Calculated properties

crystal & symmetry & method & result \\
\hline
Nb-V-Cr-Mn compound NbVCrMn & F$\bar{4}$3m, cubic & r²SCAN & Nb 4d electron count per atom (filled states) 4.4; niobium 4d band centre (filled states only, Fermi level at zero) -2.41 eV; V 3d electron count per atom (filled states) 3.8; vanadium 3d band centre (filled states only, Fermi level at zero) -1.78 eV; Cr 3d electron count per atom (filled states) 5.2; chromium 3d band centre (filled states only, Fermi level at zero) -1.71 eV \\
Bi$_{2}$O(SeO$_{4}$)$_{2}$ & P$\bar{1}$, triclinic & r²SCAN & O 2p electron count per atom (filled states) 4.9; oxygen 2p band centre (filled states only, valence band top at zero) -2.44 eV \\
radium osmium fluoride (RaOs$_{2}$F$_{12}$) & P$\bar{1}$, triclinic & r²SCAN+rVV10 & Os 5d electron count per atom (filled states) 5.0; osmium 5d band centre (filled states only, valence band top at zero) -4.32 eV; F 2p electron count per atom (filled states) 5.5; fluorine 2p band centre (filled states only, valence band top at zero) -4.04 eV \\
scandium cadmium carbide (Sc$_{2}$Cd$_{2}$C) & R$\bar{3}$m, rhombohedral & r²SCAN & Sc 3d electron count per atom (filled states) 1.8; Cd 4d electron count per atom (filled states) 10; cadmium 4d band centre (filled states only, Fermi level at zero) -9.09 eV; C 2p electron count per atom (filled states) 3.5; carbon 2p band centre (filled states only, Fermi level at zero) -2.47 eV \\
gold gallium sulfide (AuGaS$_{2}$) & Pc, monoclinic & r²SCAN & Au 5d electron count per atom (filled states) 9.6; gold 5d band centre (filled states only, valence band top at zero) -3.00 eV; Ga 4s electron count per atom (filled states) 1.0; gallium 4s band centre (filled states only, valence band top at zero) -8.30 eV; Ga 4p electron count per atom (filled states) 1.6; S 3p electron count per atom (filled states) 4.6 \\
C$_{11}$H$_{9}$F$_{2}$N$_{3}$O & P$\bar{1}$, triclinic & r²SCAN+rVV10 & N 2p electron count per atom (filled states) 3.5; nitrogen 2p band centre (filled states only, valence band top at zero) -3.73 eV; F 2p electron count per atom (filled states) 5.3; fluorine 2p band centre (filled states only, valence band top at zero) -5.71 eV \\
sodium silver cerium bromide (Na$_{2}$AgCeBr$_{8}$) & P$\bar{1}$, triclinic & r²SCAN+rVV10 & Ag 4d electron count per atom (filled states) 9.6; silver 4d band centre (filled states only, valence band top at zero) -3.39 eV; Ce 5d electron count per atom (filled states) 2.0; Ce 4f electron count per atom (filled states) 1.0; cerium 4f band centre (filled states only, valence band top at zero) -1.41 eV; Br 4p electron count per atom (filled states) 5.4 \\
tantalum aluminum boride (Ta$_{3}$AlB$_{4}$) & Pmmm, orthorhombic & r²SCAN & Ta 5d electron count per atom (filled states) 4.1; tantalum 5d band centre (filled states only, Fermi level at zero) -3.64 eV; Al 3p electron count per atom (filled states) 2.0; aluminum 3p band centre (filled states only, Fermi level at zero) -4.27 eV; B 2p electron count per atom (filled states) 2.5; boron 2p band centre (filled states only, Fermi level at zero) -5.72 eV \\
TiVZn & P21/m & r²SCAN & Ti 3d electron count per atom (filled states) 3.1; titanium 3d band centre (filled states only, Fermi level at zero) -1.53 eV; V 3d electron count per atom (filled states) 4.0; vanadium 3d band centre (filled states only, Fermi level at zero) -1.50 eV; Zn 3d electron count per atom (filled states) 9.9; zinc 3d band centre (filled states only, Fermi level at zero) -7.31 eV \\
V-Ni compound V$_{6}$Ni$_{7}$ & R$\bar{3}$m, rhombohedral & r²SCAN & V 3d electron count per atom (filled states) 3.9; vanadium 3d band centre (filled states only, Fermi level at zero) -1.91 eV; Ni 3d electron count per atom (filled states) 8.8; nickel 3d band centre (filled states only, Fermi level at zero) -2.60 eV \\
rhombohedral BiFeO$_{3}$ & R3c, rhombohedral & r²SCAN+U & Bi 6s electron count per atom (filled states) 1.8; bismuth 6s band centre (filled states only, valence band top at zero) -8.35 eV; Bi 6p electron count per atom (filled states) 1.3; bismuth 6p band centre (filled states only, valence band top at zero) -3.58 eV; Fe 3d electron count per atom (filled states) 5.7; iron 3d band centre (filled states only, valence band top at zero) -5.51 eV \\
Sc4AuGaO & Cmcm & r²SCAN & Ga 4p electron count per atom (filled states) 2.9; gallium 4p band centre (filled states only, Fermi level at zero) -1.72 eV; O 2p electron count per atom (filled states) 4.9; oxygen 2p band centre (filled states only, Fermi level at zero) -6.58 eV \\
Rh-In-Ga compound Rh$_{4}$InGa$_{3}$ & I4/mmm, tetragonal & r²SCAN & Rh 4d electron count per atom (filled states) 8.4; rhodium 4d band centre (filled states only, Fermi level at zero) -2.88 eV; In 5s electron count per atom (filled states) 0.9; indium 5s band centre (filled states only, Fermi level at zero) -7.43 eV; In 5p electron count per atom (filled states) 2.0; indium 5p band centre (filled states only, Fermi level at zero) -4.69 eV \\
CsCoCl$_{3}$·2H$_{2}$O & Pcca, orthorhombic & r²SCAN+U & Cs 5p electron count per atom (filled states) 6.0; cesium 5p band centre (filled states only, valence band top at zero) -6.35 eV; Co 3d electron count per atom (filled states) 7.2; cobalt 3d band centre (filled states only, valence band top at zero) -2.42 eV; O 2p electron count per atom (filled states) 5.0; oxygen 2p band centre (filled states only, valence band top at zero) -4.64 eV \\
sodium silver copper fluoride (Na$_{2}$AgCuF$_{8}$) & P$\bar{1}$, triclinic & r²SCAN & Ag 4d electron count per atom (filled states) 8.9; silver 4d band centre (filled states only, valence band top at zero) -3.15 eV; Cu 3d electron count per atom (filled states) 8.8; copper 3d band centre (filled states only, valence band top at zero) -2.29 eV; F 2p electron count per atom (filled states) 5.6; fluorine 2p band centre (filled states only, valence band top at zero) -2.27 eV \\
FeRh5 & Cmmm & r²SCAN & Fe 3d electron count per atom (filled states) 6.4; iron 3d band centre (filled states only, Fermi level at zero) -3.65 eV; Rh 4d electron count per atom (filled states) 8.2; rhodium 4d band centre (filled states only, Fermi level at zero) -2.98 eV \\